First-principles data

r²SCAN gives rhombohedral YCu3O3 (R-3c, #167) a D_calc of 5.68 g/cm^3 and an atomization energy per atom of 5.04 eV atom⁻¹.